Compound  Symmetry  Case  Theory  Calculated energy gap [eV]
Cd1 H12 O9 Te1  R3  under an applied pressure of 3 GPa  HSE06 hybrid DFT  5.88